Bi12SnO20 (I23)
functional: MACE-MPA-0 (machine-learned potential)
ΔEf: -1.41 eV per atom

Ta2Al (P6_3/mmc, #194)
functional: LDA
ΔEf: -0.11 eV per atom
measured: Ta2Al (P42/mnm): formation enthalpy -34.2 kJ/mol, or -0.118 eV/atom (298 K, Knudsen effusion mass spectrometry)

V3S2Se4 (P-3m1, #164)
functional: HSE06+D3(BJ)
remark: doubtful: it includes the strain energy of another functional's geometry
ΔEf: -0.92 eV per atom

Zr4Ge2CN (P-3m1, #164)
functional: PET-OMat-S (machine-learned potential)
ΔEf: -1.05 eV per atom

SrCaF4 (Cmmm, #65)
functional: r²SCAN
ΔEf: -4.13 eV per atom

HfPtAl (P6_3/mmc, #194)
functional: PBEsol
ΔEf: -0.93 eV per atom

Ru6Ge2Si (P-6, #174)
functional: SOGGA
ΔEf: -0.11 eV per atom

Ga7P3Bi2Sb2 (R3m, #160)
functional: r²SCAN
ΔEf: -0.19 eV per atom

K2GaAlO4 (I-4, #82)
functional: LDA
ΔEf: -2.54 eV per atom

Ag2HgSiSe4 (Pmn2_1, #31)
functional: MACE-MPA-0 (machine-learned potential)
ΔEf: -0.29 eV per atom

HfTa3CN3 (Amm2, #38)
functional: TM
remark: doubtful: it includes the strain energy of another functional's geometry
ΔEf: -1.15 eV per atom

Co2SiGe2 (P-3m1)
functional: RPA@r²SCAN
ΔEf: -0.08 eV per atom

Y3NiAl5 (P-62m, #189)
functional: r²SCAN-L
ΔEf: -0.61 eV per atom

IrCu2Zn (I4/mmm, #139)
functional: HSE06
remark: doubtful: it includes the strain energy of another functional's geometry
ΔEf: 0.00 eV per atom

La2Zn2AlGa (Cm, #8)
functional: HSE06
ΔEf: -0.56 eV per atom

Ta2W2S7Se (P3m1, #156)
functional: HSE06
remark: doubtful: it includes the strain energy of another functional's geometry
ΔEf: -0.77 eV per atom

BAl3P3Sb (P3m1, #156)
functional: HSE06
ΔEf: -0.21 eV per atom

Li2MgSnSe2Te2 (C2, #5)
functional: HSE06
ΔEf: -0.92 eV per atom

YAuOSe (Cmme, #67)
functional: HSE06
ΔEf: -2.04 eV per atom

In2STe2 (Imm2, #44)
functional: HSE06
ΔEf: -0.48 eV per atom

AgCu (Pmma, #51)
functional: PET-OMAD-S (machine-learned potential)
ΔEf: 0.10 eV per atom

Cs3BO3 (cesium orthoborate) (P6_3/m, #176)
functional: HSE06
remark: doubtful: it includes the strain energy of another functional's geometry
ΔEf: -1.93 eV per atom

Al2C (P-3m1, #164)
functional: PET-MAD-S 1.6 (machine-learned potential)
ΔEf: -0.01 eV per atom

Pt5Cd (C2/m, #12)
functional: HSE06
ΔEf: -0.19 eV per atom

WRh3 (P63/mmc)
functional: rSCAN
remark: doubtful: it includes the strain energy of another functional's geometry
ΔEf: -0.27 eV per atom

Ca2AuIn3 (Cm, #8)
functional: r²SCAN+SOC
ΔEf: -0.66 eV per atom

Mn2CoNi9 (P-3m1, #164)
functional: optB88-vdW
remark: doubtful: it includes the strain energy of another functional's geometry
ΔEf: -0.06 eV per atom

CsIrS2 (R3m, #160)
functional: RPA@r²SCAN
ΔEf: -0.86 eV per atom

Cd4HgZnSe6 (P3m1, #156)
functional: r²SCAN+SOC
ΔEf: -0.68 eV per atom

CdPbS2 (P4/mmm)
functional: PBEsol
ΔEf: -0.48 eV per atom

Ba2CuSi (R3m, #160)
functional: r²SCAN+SOC
ΔEf: -0.32 eV per atom

ScGaY2N4 (Cmmm, #65)
functional: PBEsol
ΔEf: -1.31 eV per atom